DFT results

Ba2 O6 Ti1 Zr1 (space group Amm2), V_O⁰ (next to 1 Ti), 30-atom cell / PBEsol (remark: doubtful: the moment doesn't fit the electron count, so bands are partly filled on this k-mesh) / net μ_spin per cell: 0.805 μB / highest spin moment of any atom: 0.108 μB